DFT results

* reaction Ti(N(CH3)2)2(NH2)(Cp)* → Ti(N(CH3)2)2(Cp)* + NH2* on N/Ti-terminated TiN(100): rev-vdW-DF2 titanium-nitrogen distance in the activated complex (bond being broken) 3.13 angstrom, magnitude of the imaginary vibrational wavenumber at the saddle point, slab kept rigid 96 cm^-1, q_Bader(ads) at the TS -0.65 e, ZPE correction to the forward barrier 0.03 eV